Computed values

C2H5 adsorbed on Ru(0001) precovered with 1.3 cod per nm² (1.59 nm² cell, cod: 1,5-cyclooctadiene) was studied in rev-vdW-DF2 (remark: this method missed its lab check on clean surfaces; the clean surface's cell may differ in width), where its change in adsorption energy relative to the clean surface (positive = weaker binding) equals 0.21 eV.

SiHCl3 adsorbed on a NiSi(111) surface terminated by nickel and silicon and already carrying 1.9 cyclopentadienyl ligands per square nanometer (in-plane cell area 1.54 nm²) was studied in r²SCAN+rVV10//rev-vdW-DF2 (remark: the same calculation in rev-vdW-DF2 missed its lab check on clean surfaces; the clean surface's cell may differ in width), where its change in adsorption energy relative to the clean surface (positive = weaker binding) equals -0.06 eV.

Within r²SCAN+rVV10//rev-vdW-DF2, Mo(N(CH3)2)4 adsorbed on Si-terminated tetragonal MoSi2(112) precovered with 4.8 CH3 per nm² (1.65 nm² cell) (remark: the same calculation in rev-vdW-DF2 missed its lab check on clean surfaces; an adsorbed state may be short-lived; it binds differently on the clean surface) is found to have a change in adsorption energy relative to the clean surface (positive = weaker binding) of 2.55 eV.

Within rev-vdW-DF2, (CH3)2NNH2 on Me-amd-precovered Ir(111) (2.5 Me-amd/nm²) (1.61 nm² cell, Me-amd: N,N'-dimethylacetamidinate) (remark: this method missed its lab check on clean surfaces; the clean surface's cell may differ in width) is found to have a change in adsorption energy relative to the clean surface (positive = weaker binding) of 0.81 eV.

SiH3SiH2 adsorbed on Si-terminated CoSi2(111) precovered with 9.0 Cl per nm² (1.12 nm² cell) was studied in optB88-vdW//rev-vdW-DF2 (remark: the same calculation in rev-vdW-DF2 missed its lab check on clean surfaces; the layer rearranges into a higher form than its reference, and a lower one may exist; an adsorbed state may be short-lived; a bond is so stretched that an adsorbate may be little more than its pieces; may include a further rebuilding of the surface; the clean surface was searched harder than the layer), where its change in adsorption energy relative to the clean surface (positive = weaker binding) equals 1.88 eV.

CH3CH2OH adsorbed on Mo(110) precovered with 1.1 PhMe per nm² (in-plane cell area 1.75 nm²) was studied in optB88-vdW//rev-vdW-DF2 (remark: the same calculation in rev-vdW-DF2 missed its lab check on clean surfaces; the clean surface's cell may differ in width), where its change in adsorption energy relative to the clean surface (positive = weaker binding) equals 0.06 eV.

Within optB88-vdW//rev-vdW-DF2, SiH3SiHSiH3 adsorbed on Si-terminated MnP-type RhSi(011) (axes b < a < c) precovered with 4.4 PF3 per nm² (in-plane cell area 1.58 nm²) (remark: the same calculation in rev-vdW-DF2 missed its lab check on clean surfaces; an adsorbed state may be short-lived; an adsorbate has partly split) is found to have a change in adsorption energy relative to the clean surface (positive = weaker binding) of 1.64 eV.

Within r²SCAN+rVV10//rev-vdW-DF2, HBr adsorbed on Br-precovered (7.4 nm⁻²) Si-terminated Mo3Si(110) (in-plane cell area 1.35 nm²) (remark: the same calculation in rev-vdW-DF2 missed its lab check on clean surfaces; an adsorbed state may be short-lived; it binds differently on the clean surface) is found to have a change in adsorption energy relative to the clean surface (positive = weaker binding) of 0.11 eV.